According to BEEF-vdW, AgInAl3 (space group I4mm, #107) has a volume of 20.3 Å³/atom.

At the HISS level, Pt3Tl (space group Pm-3m, #221) shows a transverse speed of sound in a polycrystal of 1.624 km/s and an elastic Debye temperature of 215.0 K.

At the GGA-PBEsol level, Nb4VC2N3 (space group P-6m2, #187) shows a bulk modulus of 317 GPa.

At the WC level, Sr4BaZn (space group P4/mmm, #123) shows a volume of 40.9 Å³/atom.

At the MS2 level, Co2Zn2Si (space group P-3m1, #164) (constrained to the Co2Al2Si lattice) shows a density of states within about 0.2 eV of the Fermi level of 0.557 states/eV per atom.

According to HSE12s, BaCoSiO6 (space group P312, #149) (constrained to the BaIrSiO6 lattice) has a net moment of 0.33 μB/atom.

At the GGA-PBEsol level, LiGeN (space group P63mc) shows a lowest optical phonon at the zone centre (negative if imaginary) of 43.85 cm⁻¹.

According to SCAN+rVV10, half-Heusler TiIrAs has a computed band gap of 0.87 eV.